First-principles data

[GGA-PBEsol] AgAuSn8 (#21): density of states within about 0.2 eV of the Fermi level = 0.463 states/eV per atom
[GGA-PBE] LaScFe4 (#216), ε_[001] = +3%, uniaxial: density of states within about 0.2 eV of the Fermi level = 1.102 states/eV per atom, spin polarisation near the Fermi level = -25.92 %, largest spin moment on one atom = 1.959 μB
[r2SCAN meta-GGA] TiWCo4 (#216): density of states within about 0.2 eV of the Fermi level = 0.733 states/eV per atom, spin polarisation near the Fermi level = -14.38 %, largest spin moment on one atom = 1.568 μB
[GGA-PBE] ZrNb3N4 (#166) (remark: doubtful): density of states within about 0.2 eV of the Fermi level = 0.460 states/eV per atom
[revPBE] GdYO2 (#160), +2% biaxial strain parallel to (0001) (remark: doubtful): density of states within about 0.2 eV of the Fermi level = 1.085 states/eV per atom, spin polarisation near the Fermi level = -24.61 %
[GGA-PBE] InBAs2 (#115), (001) biaxial strain, ε_∥ = +4.5%, ε_⊥ = 0: density of states within about 0.2 eV of the Fermi level = 0.062 states/eV per atom, energy relative to the unstrained cell = 37.75 meV/atom, mean in-plane stress, positive in tension = 5.869 GPa
[GGA-PBEsol] Ti2NF2I (#47): density of states within about 0.2 eV of the Fermi level = 0.373 states/eV per atom
[WC] TiNiSi2 (#123): density of states within about 0.2 eV of the Fermi level = 0.475 states/eV per atom, mean Fermi velocity = 4.324 10⁵ m/s
[GGA-PBEsol] In2PBi (#156): density of states within about 0.2 eV of the Fermi level = 0.147 states/eV per atom
[r2SCAN meta-GGA] Sc3YN (#221), using the Sc3InN cell parameters: density of states within about 0.2 eV of the Fermi level = 1.471 states/eV per atom
[PW91] AuCuPtSn (F-43m): density of states within about 0.2 eV of the Fermi level = 0.421 states/eV per atom, mean Fermi velocity = 8.443 10⁵ m/s
[GGA-PBEsol] Zr2NbN3 (#164): density of states within about 0.2 eV of the Fermi level = 0.377 states/eV per atom